Simulation summary

PBEsol on r2SCAN geometries run on monoclinic-phase HfO₂(010) capacitor with Mo(110) electrodes and 5.6 excess O atoms per nm², Mg on Hf's site (3.2 Å into the monoclinic HfO2(010) from the electrode's outer plane; nearest its centre are Mg at 0.0 Å, O at 2.0 Å and O at 2.0 Å) in a stack (remark: atoms' shifts narrowly missed their lab check; one small model of the interface) finished: change in initial-state Hf 4f binding energy caused by the defect at one atom 3.5 Å from its centre = -0.23 eV, change in initial-state O 1s binding energy caused by the defect at one atom 3.6 Å from its centre = -0.12 eV, change in initial-state Mo 3d binding energy caused by the defect at one atom 3.6 Å from its centre = 0.06 eV
PBEsol on HSE06 geometries run on HfO₂/Si(001), O vacancy (charge 0; 2.7 Å into the amorphous HfO2 from the interface; nearest its centre are Hf at 2.1 Å, Hf at 2.1 Å and Hf at 2.1 Å) in a stack (remark: atoms' shifts narrowly missed their lab check; one small model of the interface) finished: initial-state Hf 4f core-level shift (CLS) in binding energy due to the defect for a single atom at 2.1 Å from its centre (3rd highest in value of 3 inequivalent sites there) = -0.19 eV, initial-state Hf 4f core-level shift (CLS) in binding energy due to the defect for a single atom at 2.1 Å from its centre (2nd highest in value of 3 inequivalent sites there) = -0.06 eV, initial-state contribution to the defect-induced Hf 4f binding-energy shift ΔEB of an individual atom 2.1 Å from the defect center (algebraically largest of 3 distinct shifts at that distance) = 0.01 eV, change in initial-state O 1s binding energy caused by the defect at one atom 2.4 Å from its centre = 0.23 eV, change in initial-state O 1s binding energy caused by the defect at one atom 2.6 Å from its centre = 0.12 eV, change in initial-state O 1s binding energy caused by the defect at one atom 2.7 Å from its centre = 0.14 eV